DFT results

MgO (Fm-3m, No. 225), nitrogen substitutional on oxygen neighboring a nitrogen substitutional on oxygen, charge +3, spin 1/2, about C2v symmetry, nucleus: N with 1 N at 1.19 Å and 4 Mg at 1.98 to 2.51 Å, part of the defect, 1.19 Å from the atom with the most spin; r²SCAN on HSE06 geometries; quadrupole coupling eQVzz/h of ¹⁴N: 5.97 MHz; net spin on the atom (in its Voronoi cell): 0.386 electrons